First-principles data

When oxygen on the carbon site (OC) in beta-silicon carbide is calculated with r²SCAN with HSE06 band edges (remark: a further charge may be stable), the highest stable charge state is 2 e and the lowest stable charge state q is 0.00 e.